DFT results

Compound  Symmetry  Case  Method  Remark  Result
TiW₂NbS₈  P3m1  -1% isotropic strain within the (0001) plane  GFN1-xTB (tight binding)  -  density of states within about 0.4 eV of the Fermi level 0.472 states/eV per atom; energy relative to the unstrained cell 1.904 meV/atom; mean in-plane stress, positive in tension -2.045 GPa
HfTiSi₄  P2/c  -  GGA-PBEsol  -  density of states within about 0.4 eV of the Fermi level 0.338 states/eV per atom
MoSn4S10  P-3m1  at 6 GPa  vdW-DF-cx  doubtful: the average over energy may be far from the value at the Fermi level itself, and can even change the other way  density of states within about 0.4 eV of the Fermi level 0.182 states/eV per atom
monteponite (cadmium oxide)  -  -  DFT-LDA  doubtful  density of states within about 0.4 eV of the Fermi level 0.042 states/eV per atom